Simulation summary

Crystal  Case  Functional  Remark  Result
Fm-3m Pd(100)/Ia-3 In2O3(100)  -  r2SCAN+rVV10  -  shortest interfacial contact distance 1.99 Å
largely disordered Lu3Ru/amorphous HfO2, with 7 O/nm² at the interface  -  r2SCAN  a learned potential made the glass  work function of the separated electrode 3.337 eV
amorphous Y0.9La0.1O1.5 on Si  -  dielectric-dependent PBE0  a learned potential made the glass; this method failed its lab check  computed band-gap energy of the gate insulator 5.562 eV
film of YAu on β-Ga2O3(100)  -  r2SCAN  -  interface energy per unit area -3.53 J m⁻²
N in place of Si at the interface of SiO2 on Si(110), abrupt model  1.59×10¹⁴ per cm²  r2SCAN  another sort of site lies lower; an idealized interface; this method failed its lab check  solute segregation energy ΔE_seg referenced to a bulk-like site in Si -2.19 eV; ΔV_dopant (electron energy, SiO2 − Si) -0.16 eV
Pm-3m ZrIr3(100)/F-43m HoNiSb(100) stack  -  r2SCAN+rVV10 with HSE06 band edges  this method failed a lab check: a barrier's change between two metals on one substrate; 4f levels left out  ΦBn 0.33 eV; ΦBp 0.08 eV
film of NbCr2 on GaN(10-10)  -  r2SCAN  -  interface energy per unit area 1.20 J m⁻²
film of Ni2Si on Si(001), with interfacial N  -  r2SCAN  -  interface energy per unit area 1.00 J m⁻²
β-Al0.75In0.5Ga0.75O3/β-(AlxGa1−x)2O3 (x = 0.25) heterojunction, coherently strained to (001)-oriented β-Ga2O3  -  a dielectric-dependent hybrid + spin-orbit coupling  this method failed a lab check: barrier for holes  valence band lineup (β-Al0.75In0.5Ga0.75O3 measured from β-Al0.5Ga1.5O3) 0.089 eV
Imm2 Cu2GeTe3(121)/I4/mmm Sr4As2O(101)  -  r2SCAN+rVV10  this method failed a lab check: work of separation  work of separation W_sep 0.90 J m⁻²
Cmc21 Si2N2O(010) on phosphorene, which rearranged  -  r2SCAN+rVV10  an idealized interface; this method failed its lab check  clamped-ion inverse interface capacitance -0.8 m²/F; ΔEOT (frozen ions) -0.3 Å
Pbcn V2C(110) on Fm-3m Rb2PtCl6(110)  -  r2SCAN+rVV10  this method failed a lab check: work of separation  work of separation W_sep 2.20 J m⁻²